First-principles data

With PBEsol on rescaled r²SCAN geometries, we obtain for F trapped at a vacancy of N in NbN (space group P-6m2) (F next to 6 Nb and 8 N, including the vacancy's formation, F taken from F2 gas, removed N referred to the pure element) (remark: not checked against measurements) a solution energy E$_{sol}$ excluding zero-point energy of 1.79 eV and an energy of solution corrected for zero-point vibrations using r2SCAN frequencies of 1.82 eV. Calculations on NaCl-type MgO supercell (16 f.u.) with 1 Zr and 2 Li substituting for Mg (lowest-energy configuration found, zero stress, space group Cm, pseudocubic axes with a ≤ b ≤ c) with PBEsol (remark: the same calculation in r2SCAN+rVV10 missed its lab check) yield a soft TO mode frequency for E ∥ a of 312 cm⁻¹, a soft-mode frequency (E ∥ b) of 308 cm⁻¹, a soft phonon frequency for polarization along c of 308 cm⁻¹, an a-axis soft-mode contribution normalized to the a-axis ionic dielectric constant of 0.10, a soft-mode dielectric strength normalised to the sum over all polar phonons (E ∥ b) of 0.14 and a fraction of the c-axis ionic permittivity due to the soft mode of 0.15. Calculations on NiCp(NO) adsorbed on Si-terminated NiSi2(111) precovered with 5.2 I per nm² (surface cell area 1.15 nm²) with rev-vdW-DF2 (remark: an adsorbed state may be short-lived) yield a shortest adsorbate-to-substrate Ni–Si bond distance of 2.34 angstrom, a shortest Ni(adsorbate)–Ni(surface) bond length of 2.59 angstrom, a shortest adsorbate-to-substrate C–Si bond distance of 1.98 angstrom, a shortest adsorbate-to-substrate N–Si bond distance of 1.89 angstrom, a longest nickel-carbon bond length in the adsorbate of 2.15 angstrom and a maximum C-C bond length within the adsorbate of 1.51 angstrom. With r²SCAN+rVV10 + harmonic transition-state theory on rescaled rev-vdW-DF2 geometries and vibrations, we obtain for inward migration of hydrogen at the Si/Ti-terminated (0001) surface of Ti$_{5}$Si$_{3}$ (2.1 H atoms per nm², from the lowest-energy site up to 2.15 Å below the surface to the lowest-energy site 2.15–4.3 Å below it, without tunneling) (remark: not checked against measurements; the slab may have a lower magnetic state) a log₁₀[k(200 °C)/s⁻¹] of 7.9, a log₁₀[k(300 °C)/s⁻¹] of 8.8 and a log₁₀[k(400 °C)/s⁻¹] of 9.4. With RPBE//r²SCAN+rVV10, we obtain for the reaction AsH3(g) + CH3* → AsH2* + CH4(g) (exchange with a surface group; the molecule's H atom bonds to the surface group's C atom, and the rest of the molecule stays on the surface) at a surface Ga atom on otherwise bare GaP(001)(2×4) mixed-dimer surface (H bonded to a neighbouring P, A = 2.36 nm² per cell) (remark: not checked against measurements; the barrier may be largely the molecule's release from another site) an E$_{a}$ from the adsorbed state of 1.81 eV, a transition-state energy relative to the separated reactants of 1.78 eV and a barrier for the back reaction of the adsorbed products of 1.92 eV. Calculations on the short-circuited WN/wz-ZnO/WN heterostructure (W-terminated electrodes, all layers (0001)-oriented) (8 cation planes thick, NiAs-type WN strained to fit the film, single domain) with r²SCAN+rVV10 (remark: the same calculation in HSE06 missed its lab check; an interface reacted; carriers spilled into the film in r2SCAN+rVV10, so barriers and fields reflect a pinned band edge, not the interface) yield a Φ$_{n}$ (P pointing away from the interface) of 0.22 eV, an E$_{C}$ − E$_{F}$ at the interface that the polarisation points towards of -1.34 eV, a hole barrier height for polarization directed away from the interface of 0.98 eV and a hole barrier height for polarization directed toward the interface of 2.53 eV. Calculations on a Ga atom (neighbours O at 1.83, 1.84 and 1.85 Å; H at 1.52 Å; nearest metal Ga at 2.97 Å; 1.52 Å from the defect) at an O vacancy with one H 3.1 Å away (charge -1; as H on metal; the missing O was bonded to 1 In, 2 Ga and 1 Zn; the metals nearest to the vacant site are Zn at 1.6 Å, In at 2.0 Å, Ga at 2.3 Å, In at 3.2 Å and Ga at 3.4 Å) in amorphous InGaZnO4 of low density (5.24 g/cm³) with LAK ΔSCF on r²SCAN geometries (remark: not checked against measurements; a learned potential made the glass; it may ionize in a larger cell; metals trap two of the electrons, and in HSE06 such forms are almost never as stable as charge +1; without the cell's charged background, about 0.2 eV higher per unit of positive charge) yield a gallium 2p core-level binding energy minus its mean value in the film without defects of -0.51 eV. With LDA, we obtain for wurtzite AlN with Y on 33.3% of the cation sites ((0001) film at -3% biaxial strain, one quasi-random Al32Y16N48 cell, lowest unconstrained path found for polarization reversal in 48 formula units) (remark: not checked against measurements; the path passes a structure below both polar states) a polarization switching barrier of 26.3 meV per formula unit. With ωB97X-D3(BJ), we obtain for the complex of SnClI with AlClI$_{2}$ formed when SnCl$_{2}$ and AlI$_{3}$ exchange ligands in the gas phase (spin singlet) a scissile Sn–Cl bond distance of 5.18 angstrom, a Mayer bond order of the Sn–Cl bond broken in the reaction of 0.00, a scissile Al–I bond distance of 4.37 angstrom, a Mayer bond order of the Al–I bond broken in the reaction of 0.00, a Sn-I internuclear distance for the bond formed in going from reactants to products of 2.67 angstrom and a Mayer bond order of the Sn–I bond formed in the reaction of 1.14. With harmonic transition-state theory on r²SCAN+rVV10//rev-vdW-DF2, we obtain for Mo((CH$_{3}$)$_{3}$CN)2(N(CH$_{3}$)$_{2}$)2* dissociating to Mo((CH$_{3}$)$_{3}$CN)2(N(CH$_{3}$)$_{2}$)* + N(CH$_{3}$)$_{2}$* on Mo(110) with θ(Si) = 11.4 nm⁻² (surface cell area 1.75 nm²) (remark: the same calculation in rev-vdW-DF2 missed its lab check on clean surfaces' barriers; the surface itself rearranges; may be too fast, as any rise to the separated fragments isn't counted) a log10(k$_{f}$/s⁻¹) at 200 °C of 5.5, a log10(k$_{f}$/s⁻¹) at 300 °C of 7.0, a log10(k$_{f}$/s⁻¹) at 400 °C of 8.0 and a base-10 logarithm of the reactive sticking coefficient at 300 °C of 0.0. Calculations on an F atom (bonded to Si of the surface) of reacted SiF4 (split into F3Si (on N and Si) and F (on Si)) on bare (0001) face of beta-Si$_{3}$N$_{4}$ (areal coverage of 0.67 per square nanometer) with r²SCAN on r²SCAN+rVV10 geometries (remark: the surface is metastable, as it has a lower form; other products may be lower) yield a Bader charge on F in the ground state of -0.84 e, a Bader atomic charge q(F) in the core-hole final state, hole charge counted of -0.02 e and an adsorbate Bader electron gain in the core-hole state (overstates charge transfer) of 0.17. With PBEsol + harmonic transition-state theory on rescaled r²SCAN geometries and vibrations, we obtain for O$_{i}$ diffusion in tantalum disilicide (space group P6$_{2}$22) (direction of maximum diffusivity, which lies in the (001) plane) (remark: not checked against measurements; reaching this path from the most stable site may cost more) a common logarithm of the diffusion constant in m² s⁻¹ at 100 °C of -13.2, a common logarithm of the diffusion constant in m² s⁻¹ at 400 °C of -10.2, a common logarithm of the diffusion constant in m² s⁻¹ at 800 °C of -8.9, an effective activation energy of diffusivity, −k$_{B}$ d(ln D)/d(1/T), at 400 °C of 0.49 eV and a base-10 logarithm of the Arrhenius prefactor for diffusion in m²/s at 400 °C of -6.6.